Simulation summary

At the DD-PBE0 on HSE06 geometries level, Ge on Al's site next to S on N's site in wurtzite AlN (P63mc) (charge -1, spin 1/2, about Cs symmetry, nucleus: Al with 4 N at 1.86 to 1.91 Å, 4.79 Å from the atom with the most spin, mean of 3 alike) (remark: the isotropic part lacks core polarization) shows a ²⁷Al isotropic hyperfine coupling constant of 14.0 MHz and a b(²⁷Al) = (A$_{∥}$ − A$_{iso}$)/2 of 0.85 MHz.